When SiH<sub>2</sub>OH* → SiH<sub>2</sub>* + OH* on Mo(111) is calculated with harmonic transition-state theory on RPBE//rev-vdW-DF2, the log10 of the forward rate coefficient in s⁻¹ at 200 °C is 8.7, the log10 of the forward rate coefficient in s⁻¹ at 300 °C is 9.6, the log10 of the forward rate coefficient in s⁻¹ at 400 °C is 10.2 and the base-10 logarithm of the per-site reverse rate constant in s⁻¹ at 300 °C and unit coverages is 7.7.

When the reaction CHCHCCH* + O* → CHCHCC* + OH* on Ru(10-15) is calculated with harmonic transition-state theory on RPBE//rev-vdW-DF2, the common logarithm of the rate constant of the forward reaction in s⁻¹ per site, at 200 °C and unit coverages is 1.4, the common logarithm of the rate constant of the forward reaction in s⁻¹ per site, at 300 °C and unit coverages is 3.5, the common logarithm of the rate constant of the forward reaction in s⁻¹ per site, at 400 °C and unit coverages is 5.0 and the base-10 logarithm of the per-site reverse rate constant in s⁻¹ at 300 °C and unit coverages is 3.0.